Computed values

With harmonic transition-state theory on r²SCAN+rVV10//rev-vdW-DF2, we obtain for the step in which adsorbed CH3CHC(O)CHC and adsorbed O react to give adsorbed CH3CC(O)CHC and adsorbed OH on Ru(0001) (remark: the same calculation in rev-vdW-DF2 missed its lab check on barriers) a log10 k_fwd (s⁻¹ per site, unit coverages) at 200 °C of -5.4, a log10 k_fwd (s⁻¹ per site, unit coverages) at 300 °C of -2.1, a log10 k_fwd (s⁻¹ per site, unit coverages) at 400 °C of 0.2 and a log10(k_rev/s⁻¹) at 300 °C, per site at unit coverages of 5.5. With harmonic transition-state theory on RPBE//rev-vdW-DF2, we obtain for CH2NCH2* dissociation to CH2NCH* + H* at the (111) surface of copper a base-10 logarithm of the forward reaction rate constant in s⁻¹ at 200 °C of 3.3, a base-10 logarithm of the forward reaction rate constant in s⁻¹ at 300 °C of 5.1, a base-10 logarithm of the forward reaction rate constant in s⁻¹ at 400 °C of 6.4 and a log10(k_rev/s⁻¹) at 300 °C, per site at unit coverages of 8.8. Calculations on the reaction C2H5* + O* → CH3CH* + OH* on Rh(211) with harmonic transition-state theory on optB88-vdW//rev-vdW-DF2 (remark: the same calculation in rev-vdW-DF2 missed its lab check on barriers) yield a log10 k_fwd (s⁻¹ per site, unit coverages) at 200 °C of 0.4, a log10 k_fwd (s⁻¹ per site, unit coverages) at 300 °C of 2.5, a log10 k_fwd (s⁻¹ per site, unit coverages) at 400 °C of 3.9 and a log10(k_rev/s⁻¹) at 300 °C, per site at unit coverages of -0.4. Calculations on the reaction Ti(N(CH3)2)* → Ti(CH3NCH2)* + H* on Al-terminated γ-TiAl(110) with harmonic transition-state theory on optB88-vdW//rev-vdW-DF2 (remark: the same calculation in rev-vdW-DF2 missed its lab check on barriers; the barrier may be too low, as DFT didn't follow the whole path) yield a base-10 logarithm of the forward reaction rate constant in s⁻¹ at 200 °C of 7.7, a base-10 logarithm of the forward reaction rate constant in s⁻¹ at 300 °C of 8.6, a base-10 logarithm of the forward reaction rate constant in s⁻¹ at 400 °C of 9.2 and a log10(k_rev/s⁻¹) at 300 °C, per site at unit coverages of 5.0. With harmonic transition-state theory on rev-vdW-DF2, we obtain for SiHCl3(a) → SiHCl2(a) + Cl(a) on the Si-terminated (110) face of Mo5Si3 (remark: this method missed its lab check on barriers) a base-10 logarithm of the forward reaction rate constant in s⁻¹ at 200 °C of 8.6, a base-10 logarithm of the forward reaction rate constant in s⁻¹ at 300 °C of 9.2, a base-10 logarithm of the forward reaction rate constant in s⁻¹ at 400 °C of 9.6, a log10(k_rev/s⁻¹) at 300 °C, per site at unit coverages of -7.3 and a log10 of the reactive sticking coefficient at 300 °C of -3.6. Calculations on the elementary step SiCl3* → SiCl2* + Cl* at the Ni/Si-terminated (111) surface of NiSi with harmonic transition-state theory on r²SCAN+rVV10//rev-vdW-DF2 (remark: the same calculation in rev-vdW-DF2 missed its lab check on barriers) yield a base-10 logarithm of the forward reaction rate constant in s⁻¹ at 200 °C of 11.0, a base-10 logarithm of the forward reaction rate constant in s⁻¹ at 300 °C of 11.3, a base-10 logarithm of the forward reaction rate constant in s⁻¹ at 400 °C of 11.5 and a log10(k_rev/s⁻¹) at 300 °C, per site at unit coverages of 5.0. Calculations on the reaction Mo(PhEt)2* → Mo(cyclo[C(CHCH3)CHCHCHCHCH])(PhEt)* + H* on Mo(110) precovered with 0.6 PhEt per nm² (1.75 nm² cell, PhEt: ethylbenzene) with harmonic transition-state theory on optB88-vdW//rev-vdW-DF2 (remark: the same calculation in rev-vdW-DF2 missed its lab check on clean surfaces' barriers; may be too fast, as any rise to the separated fragments isn't counted) yield a base-10 logarithm of the forward reaction rate constant in s⁻¹ at 200 °C of 11.5, a base-10 logarithm of the forward reaction rate constant in s⁻¹ at 300 °C of 11.8 and a base-10 logarithm of the forward reaction rate constant in s⁻¹ at 400 °C of 12.1. With harmonic transition-state theory on RPBE//rev-vdW-DF2, we obtain for the reaction Ti(N(CH3)2)2Cl2* → Ti(CH3NCH2)(N(CH3)2)Cl2* + H* on Al-terminated Al3Ti(110) a base-10 logarithm of the forward reaction rate constant in s⁻¹ at 200 °C of -3.2, a base-10 logarithm of the forward reaction rate constant in s⁻¹ at 300 °C of -0.3, a base-10 logarithm of the forward reaction rate constant in s⁻¹ at 400 °C of 1.7, a log10(k_rev/s⁻¹) at 300 °C, per site at unit coverages of 3.9 and a log10 of the reactive sticking coefficient at 300 °C of -21.3. With harmonic transition-state theory on optB88-vdW//rev-vdW-DF2, we obtain for the dissociation of adsorbed SiH into adsorbed H and Si on Si-terminated tetragonal MoSi2(112) (remark: the same calculation in rev-vdW-DF2 missed its lab check on barriers; the surface itself rearranges; the saddle is mainly another motion than the bond's breaking) a base-10 logarithm of the forward reaction rate constant in s⁻¹ at 200 °C of 8.6, a base-10 logarithm of the forward reaction rate constant in s⁻¹ at 300 °C of 9.4 and a base-10 logarithm of the forward reaction rate constant in s⁻¹ at 400 °C of 10.0. Calculations on the reaction Ir(EtCp)(cod)* → Ir(cyclo[C(CHCH3)CHCHCHCH])(cod)* + H* on Ir(111) precovered with 3.7 NH per nm² (1.61 nm² cell, cod: 1,5-cyclooctadiene) with harmonic transition-state theory on optB88-vdW//rev-vdW-DF2 (remark: the same calculation in rev-vdW-DF2 missed its lab check on clean surfaces' barriers; the search may have missed a lower arrangement of the layer; may be too fast, as any rise to the separated fragments isn't counted) yield a base-10 logarithm of the forward reaction rate constant in s⁻¹ at 200 °C of 2.1, a base-10 logarithm of the forward reaction rate constant in s⁻¹ at 300 °C of 4.0 and a base-10 logarithm of the forward reaction rate constant in s⁻¹ at 400 °C of 5.4. Calculations on the reaction CH2OH* → CH2* + OH* on N/Ti-terminated TiN(100) with harmonic transition-state theory on RPBE//rev-vdW-DF2 yield a base-10 logarithm of the forward reaction rate constant in s⁻¹ at 200 °C of 6.5, a base-10 logarithm of the forward reaction rate constant in s⁻¹ at 300 °C of 7.7, a base-10 logarithm of the forward reaction rate constant in s⁻¹ at 400 °C of 8.6 and a log10(k_rev/s⁻¹) at 300 °C, per site at unit coverages of 4.7. Calculations on the reaction MoO(NH2)Cl2* → MoOCl2* + NH2* on Mo/N-terminated β-Mo2N(001) with harmonic transition-state theory on optB88-vdW//rev-vdW-DF2 (remark: the same calculation in rev-vdW-DF2 missed its lab check on barriers) yield a base-10 logarithm of the forward reaction rate constant in s⁻¹ at 200 °C of 0.5, a base-10 logarithm of the forward reaction rate constant in s⁻¹ at 300 °C of 2.8, a base-10 logarithm of the forward reaction rate constant in s⁻¹ at 400 °C of 4.3 and a log10(k_rev/s⁻¹) at 300 °C, per site at unit coverages of 9.1. Calculations on CH3F(a) → CH3(a) + F(a) on the Si-terminated (111) face of CoSi2 with harmonic transition-state theory on optB88-vdW//rev-vdW-DF2 (remark: the same calculation in rev-vdW-DF2 missed its lab check on barriers; only an estimate, as no saddle converged) yield a base-10 logarithm of the forward reaction rate constant in s⁻¹ at 200 °C of 9.5, a base-10 logarithm of the forward reaction rate constant in s⁻¹ at 300 °C of 10.1, a base-10 logarithm of the forward reaction rate constant in s⁻¹ at 400 °C of 10.5, a log10(k_rev/s⁻¹) at 300 °C, per site at unit coverages of -5.1 and a log10 of the reactive sticking coefficient at 300 °C of -2.0. With harmonic transition-state theory on r²SCAN+rVV10//rev-vdW-DF2, we obtain for the surface reaction CH2CH_ads → CH2_ads + CH_ads at the Al/Rh-terminated (110) surface of RhAl (remark: the same calculation in rev-vdW-DF2 missed its lab check on barriers; the saddle has no imaginary mode on a rigid slab) a base-10 logarithm of the forward reaction rate constant in s⁻¹ at 200 °C of -4.0, a base-10 logarithm of the forward reaction rate constant in s⁻¹ at 300 °C of -1.0, a base-10 logarithm of the forward reaction rate constant in s⁻¹ at 400 °C of 1.1 and a log10(k_rev/s⁻¹) at 300 °C, per site at unit coverages of 6.9. Calculations on the elementary step *RhCl(PF3)2 + *H → *Rh(PF3)2 + *HCl on the Si-terminated RhSi(011) surface (MnP structure, b < a < c) with harmonic transition-state theory on rev-vdW-DF2 (remark: this method missed its lab check on barriers) yield a log10 k_fwd (s⁻¹ per site, unit coverages) at 200 °C of 0.3, a log10 k_fwd (s⁻¹ per site, unit coverages) at 300 °C of 2.6, a log10 k_fwd (s⁻¹ per site, unit coverages) at 400 °C of 4.3 and a log10(k_rev/s⁻¹) at 300 °C, per site at unit coverages of 7.8. With harmonic transition-state theory on optB88-vdW//rev-vdW-DF2, we obtain for the reaction Ti(C6H6)2* → Ti(cyclo[CCHCHCHCHCH])(C6H6)* + H* on Si-terminated C54-TiSi2(111) precovered with 15.4 Si per nm² (cell cross-section 1.82 nm^2) (remark: the same calculation in rev-vdW-DF2 missed its lab check on clean surfaces' barriers; the surface itself rearranges; the barrier may be too high, as the path starts above the reactants' lowest state; the layer is metastable; the barrier may be too low, as DFT didn't follow the whole path) a base-10 logarithm of the forward reaction rate constant in s⁻¹ at 200 °C of 3.6, a base-10 logarithm of the forward reaction rate constant in s⁻¹ at 300 °C of 5.2 and a base-10 logarithm of the forward reaction rate constant in s⁻¹ at 400 °C of 6.3. With harmonic transition-state theory on RPBE//rev-vdW-DF2, we obtain for the surface reaction Al(CH2CHCH2)(CH3)_ads → Al(CH3)_ads + CH2CHCH2_ads at the Al/Ni-terminated (110) surface of NiAl (remark: no saddle was found on the path) a base-10 logarithm of the forward reaction rate constant in s⁻¹ at 200 °C of 7.7, a base-10 logarithm of the forward reaction rate constant in s⁻¹ at 300 °C of 8.6, a base-10 logarithm of the forward reaction rate constant in s⁻¹ at 400 °C of 9.2 and a log10(k_rev/s⁻¹) at 300 °C, per site at unit coverages of 9.4. With harmonic transition-state theory on RPBE//rev-vdW-DF2, we obtain for splitting of cyclo[CH(SiH3)CHCHCHCH]* into cyclopentadienyl* and SiH3* on CsCl-type RuSi(110) with mixed Ru/Si termination (remark: it probably has a faster way to split) a base-10 logarithm of the forward reaction rate constant in s⁻¹ at 200 °C of 5.0, a base-10 logarithm of the forward reaction rate constant in s⁻¹ at 300 °C of 6.7, a base-10 logarithm of the forward reaction rate constant in s⁻¹ at 400 °C of 7.8, a log10(k_rev/s⁻¹) at 300 °C, per site at unit coverages of 7.3 and a log10 of the reactive sticking coefficient at 300 °C of -6.4. Calculations on the conversion of adsorbed TaF5 and adsorbed SiH3 into adsorbed TaF4 and adsorbed SiH3F on Si-terminated TaSi2(10-12) with harmonic transition-state theory on r²SCAN+rVV10//rev-vdW-DF2 (remark: the same calculation in rev-vdW-DF2 missed its lab check on barriers; the saddle is only one stage's, and another may be higher; DFT didn't follow the whole path) yield a log10 k_fwd (s⁻¹ per site, unit coverages) at 200 °C of 4.8, a log10 k_fwd (s⁻¹ per site, unit coverages) at 300 °C of 6.0, a log10 k_fwd (s⁻¹ per site, unit coverages) at 400 °C of 6.9 and a log10(k_rev/s⁻¹) at 300 °C, per site at unit coverages of 3.5. With harmonic transition-state theory on RPBE//rev-vdW-DF2, we obtain for the elementary step AlH(CH3)F* → Al(CH3)F* + H* at the Al/Ir-terminated (110) surface of IrAl (remark: a bond is so stretched that an adsorbate may be little more than its pieces; no saddle was found on the path) a base-10 logarithm of the forward reaction rate constant in s⁻¹ at 200 °C of 11.6, a base-10 logarithm of the forward reaction rate constant in s⁻¹ at 300 °C of 12.0 and a base-10 logarithm of the forward reaction rate constant in s⁻¹ at 400 °C of 12.3. Calculations on the reaction HF* → F* + H* on Al-terminated θ-CuAl2(001) with harmonic transition-state theory on rev-vdW-DF2 (remark: this method missed its lab check on barriers; the saddle is mainly another motion than the bond's breaking) yield a base-10 logarithm of the forward reaction rate constant in s⁻¹ at 200 °C of 12.4, a base-10 logarithm of the forward reaction rate constant in s⁻¹ at 300 °C of 12.5, a base-10 logarithm of the forward reaction rate constant in s⁻¹ at 400 °C of 12.6, a log10(k_rev/s⁻¹) at 300 °C, per site at unit coverages of -1.6 and a log10 of the reactive sticking coefficient at 300 °C of -0.3. With harmonic transition-state theory on r²SCAN+rVV10//rev-vdW-DF2, we obtain for CH3CH2C(O)CHCHCHCH* dissociation to CH3CH2C(O)CCHCHCH* + H* at the (0001) surface of cobalt (remark: the same calculation in rev-vdW-DF2 missed its lab check on barriers) a base-10 logarithm of the forward reaction rate constant in s⁻¹ at 200 °C of 5.6, a base-10 logarithm of the forward reaction rate constant in s⁻¹ at 300 °C of 6.9, a base-10 logarithm of the forward reaction rate constant in s⁻¹ at 400 °C of 7.9 and a log10(k_rev/s⁻¹) at 300 °C, per site at unit coverages of 4.4. With harmonic transition-state theory on rev-vdW-DF2, we obtain for SiHCl3* dissociation to SiHCl2* + Cl* at the (110) surface of tungsten (remark: this method missed its lab check on barriers; it probably has a faster way to split; the saddle is mainly another motion than the bond's breaking) a base-10 logarithm of the forward reaction rate constant in s⁻¹ at 200 °C of 11.6, a base-10 logarithm of the forward reaction rate constant in s⁻¹ at 300 °C of 11.7, a base-10 logarithm of the forward reaction rate constant in s⁻¹ at 400 °C of 11.8, a log10(k_rev/s⁻¹) at 300 °C, per site at unit coverages of -12.5 and a log10 of the reactive sticking coefficient at 300 °C of -0.2. Calculations on the reaction MoBr3* → MoBr2* + Br* on Si-terminated Mo3Si(110) with harmonic transition-state theory on r²SCAN+rVV10//rev-vdW-DF2 (remark: the same calculation in rev-vdW-DF2 missed its lab check on barriers) yield a base-10 logarithm of the forward reaction rate constant in s⁻¹ at 200 °C of 10.1, a base-10 logarithm of the forward reaction rate constant in s⁻¹ at 300 °C of 10.5, a base-10 logarithm of the forward reaction rate constant in s⁻¹ at 400 °C of 10.8 and a log10(k_rev/s⁻¹) at 300 °C, per site at unit coverages of 10.7. Calculations on the reaction NH3* + Br* → NH2* + HBr* on Si-terminated TiSi(210) (axes b < c < a) with harmonic transition-state theory on rev-vdW-DF2 (remark: this method missed its lab check on barriers) yield a log10 k_fwd (s⁻¹ per site, unit coverages) at 200 °C of -5.5, a log10 k_fwd (s⁻¹ per site, unit coverages) at 300 °C of -2.5, a log10 k_fwd (s⁻¹ per site, unit coverages) at 400 °C of -0.4 and a log10(k_rev/s⁻¹) at 300 °C, per site at unit coverages of 10.1.